Simulation summary

adsorbed Sn5 cluster on fully H-capped 4H-SiC(0001) (one Si–H bond per top-layer Si), unreacted with the surface / DFT (PBEsol) (remark: the same calculation in r2SCAN+rVV10 missed its lab check; the flat form may be barely stable, or a saddle) / energy of the heaped or upright form relative to the flat-lying form -1.17 eV